Within r²SCAN+rVV10, a single Cu adatom on W(110) covered by one pseudomorphic Ta layer (remark: this method missed its lab check on metal adatoms; the added element's arrangement is assumed) is found to have a ΔE$_{ads}$ from the free atom (negative = exothermic) of -3.984 eV.
Within rev-vdW-DF2, loss of a C atom from CH$_{3}$C* to the Si-terminated Mo$_{3}$Si(110) surface, leaving CH$_{3}$* + C* is found to have a length of the breaking C-C bond at the TS of 2.10 Å, a modulus of the imaginary harmonic frequency of the transition structure on a rigid slab of 483 cm⁻¹, a transition-state net Bader charge of the adsorbate of -1.47 e and a ZPE difference between transition state and initial state of -0.07 eV.
An O atom (bonded to 3 In and 1 Ga; 3.00 Å from the defect) at an O vacancy (charge +2; the missing O was bonded to 2 In and 1 Ga; nearest metals In at 2.3 Å, In at 2.3 Å, Ga at 2.4 Å, Zn at 2.6 Å and Zn at 3.4 Å) in a-In–Ga–Zn–O with cation ratio In:Ga:Zn = 4:2:3 was studied in DFT (r2SCAN) (remark: such values missed their lab check; a learned potential made the glass), where its NQCC C_Q for ¹⁷O equals 2.39 MHz and its quadrupolar asymmetry parameter η$_{Q}$ equals 0.71.
A C atom (in C4H12N2Si; bonded to 3 H and N; one of 4 alike) of reacted SiH2(NMe2)2 (split into C4H13N2Si (on Ru) and H (on Ru)) on Ru(0001) (clean surface) (surface concentration Γ = 0.99 nm⁻²) was studied in PBEsol ΔSCF on r²SCAN+rVV10 geometries (remark: not checked against measurements; other products may be lower; the hole is probably overscreened in this small cell; a charge-transfer final state, so the main line may lie higher), where its core-level C 1s binding-energy shift (relative to C bonded to 3 H and N in gaseous SiH2(NMe2)2, after adding the adsorbate-free surface's work function) equals -0.44 eV.
A surface C atom (bonded to H and 3 Si; level with the surface's top heavy atom; one of 12 alike) of H-terminated 4H-SiC(000$\bar{1}$) (one H per surface C) was studied in r²SCAN on r²SCAN+rVV10 geometries, where its atoms-in-molecules (AIM) charge on C in the ground state equals -2.10 e and its final-state Bader charge of C, including the core-hole charge equals -2.03 e.
An O atom (bonded to 2 In and 2 Ga at 1.88 to 2.39 Å) in a-In–Ga–Zn–O with cation ratio In:Ga:Zn = 2:2:1 (quenched sample no. 3, free of defects) was studied in DFT (r2SCAN) (remark: such values missed their lab check; a learned potential made the glass), where its NQCC C_Q for ¹⁷O equals 2.60 MHz and its quadrupolar asymmetry parameter η$_{Q}$ equals 0.68.
N incorporated on the O sublattice adjacent to interstitial F in monoclinic hafnium dioxide (P2$_{1}$/c, monoclinic) (charge -1, spin 1/2, on the O site with 3 Hf at a mean 2.08 Å, about C1 symmetry, nucleus: F with 1 N at 2.15 Å, 3 Hf at 2.20 to 2.57 Å and 3 O at 2.34 to 2.46 Å, part of the defect, 2.15 Å from the atom with the most spin) was studied in PBEsol on HSE06 geometries (remark: this charge is never the stable one; in a test radical the isotropic part was over 25% off the all-electron value), where its isotropic ¹⁹F hyperfine coupling constant equals 508 MHz and its anisotropic hf coupling A$_{aniso}$ of ¹⁹F (A∥ = A$_{iso}$ + 2A_aniso) equals 168 MHz.
Within transition-state theory on rev-vdW-DF2//r²SCAN+rVV10, the reaction [C4H11O2Si]* + Ru(tmm)(CO)3 → [C4H11O2Si]Ru(tmm)(CO)2* + CO (Ru(tmm)(CO)3 = tricarbonyl(trimethylenemethane)ruthenium) at a full inhibitor layer of butyltrihydroxysilane (bound by Si(nBu)(OH)3 + H* → SiC4H11O2* + H2O; 2.8 per nm²), less one molecule per cell, on non-crystalline SiO$_{2}$ with 4.1 surface OH groups per square nanometer (1.45 nm² supercell, gas pressure 10 Pa) (remark: not checked against measurements; from a constrained structure, not a true saddle; one patch of a glass that a learned potential made; the slab has a lower form; with estimated vibrations) is found to have a log10(r$_{net}$ / s⁻¹) per site at 150 °C, competing reactions neglected of -16.8, a log10(r$_{net}$ / s⁻¹) per site at 250 °C, competing reactions neglected of -13.9 and a log10(r$_{net}$ / s⁻¹) per site at 350 °C, competing reactions neglected of -12.0.
a free-standing (100) film of 6 cation layers cut from monoclinic (P21/c) Hf0.5Zr0.5O2 (Hf and Zr in alternate planes, with 2 HCl taken up on each face per 27 Å² cell) was studied in r²SCAN+rVV10 (remark: not checked against measurements), where its layer-averaged bond length for cation layer 1 (layer 1 outermost, both faces averaged) equals 2.220 Å, its layer-averaged bond length for cation layer 2 (layer 1 outermost, both faces averaged) equals 2.135 Å and its layer-averaged bond length for cation layer 3 (layer 1 outermost, both faces averaged) equals 2.135 Å.
Within DFT (r2SCAN), nitrogen incorporated in place of oxygen in an amorphous Ga-Zn-O network (Ga-to-Zn ratio of 5 to 1) (O site originally coordinated by two Ga at 1.80 and 1.83 Å and one Zn at 2.03 Å) (remark: a learned potential made the glass; not checked against measurements, and a related check on crystals missed; one site in one model) is found to have a reaction energy ΔE for V_O (charge 0) + ½N$_{2}$ → filled site (charge -1) with E$_{F}$ at the conduction band minimum (negative if favourable) of 0.47 eV and a reaction energy ΔE for V_O (charge +2) + ½N$_{2}$ → filled site (charge -1) with E$_{F}$ at the conduction band minimum (negative if favourable) of -0.91 eV.
Within r²SCAN+rVV10//rev-vdW-DF2, the HBr(a) → Br(a) + H(a) dissociation step on the Si-terminated (112) facet of tetragonal MoSi$_{2}$ (remark: not checked against measurements) is found to have a reaction energy relative to isolated adsorbed species, without coadsorbate interactions of -1.98 eV.
Within HSE06-D3(BJ)//r²SCAN+rVV10 with a ωB97M-V cluster correction, the reaction CH3* + H* → CH4(g) (recombinative desorption) at two neighbouring rebonded atoms at a step's foot (Ge-CH3 and Ge-H) on otherwise chlorine-terminated Si(001) 2x1 surface with rebonded SB-type steps (slab model with a 4.73 nm² lateral cell) (remark: r2SCAN+rVV10 missed its lab check on barriers; a state with two lone dangling bonds may have a lower, spin-polarized form) is found to have an activation barrier of 2.78 eV and a reverse reaction barrier relative to the adsorbed product state of 1.41 eV.